r2SCAN run on O2Pb(001) surface [Pnma], a half-occupied layer of O termination above Pb, a half-occupied layer of O, 2 O, Pb, Pb, 2 O and 2 O finished: average surface stress (f_xx + f_yy)/2 (positive in tension) = 1.0 N/m
r2SCAN run on Ni2S6Ta9(10-10) surface [P-62m], a half-occupied layer of TaS2 termination above Ta finished: average surface stress (f_xx + f_yy)/2 (positive in tension) = -1.1 N/m
r2SCAN run on MoN(10-11) surface [P63/mmc], a half-occupied layer of Mo termination above Mo and N finished: average surface stress (f_xx + f_yy)/2 (positive in tension) = 4.7 N/m
r2SCAN run on AgPdSc4Zn2(10-11) surface [R-3m], a half-occupied layer of Ag termination above Sc finished: average surface stress (f_xx + f_yy)/2 (positive in tension) = 1.4 N/m
r2SCAN run on BPt2(110) surface [Pnnm], Pt termination above Pt and 2 B finished: average surface stress (f_xx + f_yy)/2 (positive in tension) = 2.6 N/m
r2SCAN run on Pt4Si [P4/nmm], (100) surface, ending in Pt4Si over Pt4Si finished: average surface stress (f_xx + f_yy)/2 (positive in tension) = 2.1 N/m
r2SCAN+rVV10 run on Se4Sr5Te(310) surface [I4/m], Sr termination above Sr3TeSe4 finished: average surface stress (f_xx + f_yy)/2 (positive in tension) = 0.8 N/m
r2SCAN run on NiPW(10-10) surface [P-62m], W termination above P finished: average surface stress (f_xx + f_yy)/2 (positive in tension) = 3.7 N/m
r2SCAN run on LaNi2P2Y(01-12) surface [P-3m1], Ni termination above P finished: average surface stress (f_xx + f_yy)/2 (positive in tension) = 0.9 N/m
r2SCAN run on AlPdTm(101) surface [Pnma], TmPd termination above Tm finished: average surface stress (f_xx + f_yy)/2 (positive in tension) = 1.9 N/m
r2SCAN run on CoP2W(10-14) surface [P63/mmc], P termination above P and W2Co2 finished: average surface stress (f_xx + f_yy)/2 (positive in tension) = 4.3 N/m
r2SCAN run on Pd5S2(100) surface [C2/c], a half-occupied layer of Pd termination above Pd and S finished: average surface stress (f_xx + f_yy)/2 (positive in tension) = 0.1 N/m